DFT results

[r2SCAN+rVV10 shifted to the HSE06 gap] monoclinic Na3InSb2 (No. 14): static refractive index n(0) = 3.34, clamped-ion dielectric permittivity ε(∞) = 11.2, refractive index n (λ = 589 nm) = 3.78, long-wavelength birefringence = 0.107, birefringence value (Δn) at λ = 589 nm = 0.276, lowest photon energy with direct absorption coefficient α_dir ≥ 1 μm⁻¹ = 1.12 eV
[r2SCAN shifted to the HSE06 gap] CuMo2SbO8 (C2/c): static refractive index n(0) = 2.87, clamped-ion dielectric permittivity ε(∞) = 8.26, refractive index n (λ = 589 nm) = 2.87, long-wavelength birefringence = 0.525, birefringence value (Δn) at λ = 589 nm = 1.185, lowest photon energy with direct absorption coefficient α_dir ≥ 1 μm⁻¹ = 1.61 eV
[r2SCAN+rVV10 shifted to the HSE06 gap] triclinic C12H13ClN2OS (No. 2): static refractive index n(0) = 1.78, clamped-ion dielectric permittivity ε(∞) = 3.18, refractive index n (λ = 589 nm) = 1.83, long-wavelength birefringence = 0.135, birefringence value (Δn) at λ = 589 nm = 0.150, Abbe no. = 24
[r2SCAN shifted to the HSE06 gap] monoclinic BaSeO3 (No. 14): static refractive index n(0) = 1.79, clamped-ion dielectric permittivity ε(∞) = 3.20, refractive index n (λ = 589 nm) = 1.81, long-wavelength birefringence = 0.129, birefringence value (Δn) at λ = 589 nm = 0.137, Abbe no. = 42
[r2SCAN+rVV10 shifted to the HSE06 gap] triclinic Ba2SeS6 (No. 2): static refractive index n(0) = 2.38, clamped-ion dielectric permittivity ε(∞) = 5.68, refractive index n (λ = 589 nm) = 2.73, long-wavelength birefringence = 0.471, birefringence value (Δn) at λ = 589 nm = 0.600, lowest photon energy with direct absorption coefficient α_dir ≥ 1 μm⁻¹ = 2.12 eV
[r2SCAN+rVV10 shifted to the HSE06 gap] C5H6N2O2 (Ibam): static refractive index n(0) = 1.76, clamped-ion dielectric permittivity ε(∞) = 3.08, refractive index n (λ = 589 nm) = 1.80, long-wavelength birefringence = 0.453, birefringence value (Δn) at λ = 589 nm = 0.517, Abbe no. = 23
[r2SCAN+rVV10 shifted to the HSE06 gap] triclinic C9H9N3O2 (No. 2): static refractive index n(0) = 1.93, clamped-ion dielectric permittivity ε(∞) = 3.73, refractive index n (λ = 589 nm) = 2.12, long-wavelength birefringence = 0.693, birefringence value (Δn) at λ = 589 nm = 1.001, lowest photon energy with direct absorption coefficient α_dir ≥ 1 μm⁻¹ = 2.35 eV
[r2SCAN+rVV10 shifted to the HSE06 gap] orthorhombic SrCuCmSe3 (No. 63): static refractive index n(0) = 2.63, clamped-ion dielectric permittivity ε(∞) = 6.94, refractive index n (λ = 589 nm) = 2.88, long-wavelength birefringence = 0.090, birefringence value (Δn) at λ = 589 nm = 0.120, lowest photon energy with direct absorption coefficient α_dir ≥ 1 μm⁻¹ = 2.61 eV
[r2SCAN+rVV10 shifted to the HSE06 gap] TeS (P212121): static refractive index n(0) = 3.00, clamped-ion dielectric permittivity ε(∞) = 8.99, refractive index n (λ = 589 nm) = 3.98, long-wavelength birefringence = 0.498, birefringence value (Δn) at λ = 589 nm = 1.431, lowest photon energy with direct absorption coefficient α_dir ≥ 1 μm⁻¹ = 1.70 eV
[r2SCAN shifted to the HSE06 gap] orthorhombic GeB2S4 (No. 66): static refractive index n(0) = 2.89, clamped-ion dielectric permittivity ε(∞) = 8.32, refractive index n (λ = 589 nm) = 3.17, long-wavelength birefringence = 0.120, birefringence value (Δn) at λ = 589 nm = 0.215, Abbe no. = 7.6
[r2SCAN shifted to the HSE06 gap] trigonal SrDyIO6 (No. 163): static refractive index n(0) = 1.78, clamped-ion dielectric permittivity ε(∞) = 3.16, refractive index n (λ = 589 nm) = 1.80, long-wavelength birefringence = 0.072, birefringence value (Δn) at λ = 589 nm = 0.076, Abbe no. = 46
[r2SCAN shifted to the HSE06 gap] rhombohedral Li2AgBiCl6 (No. 146): static refractive index n(0) = 1.95, clamped-ion dielectric permittivity ε(∞) = 3.78, refractive index n (λ = 589 nm) = 2.00, long-wavelength birefringence = 0.025, birefringence value (Δn) at λ = 589 nm = 0.027, Abbe no. = 23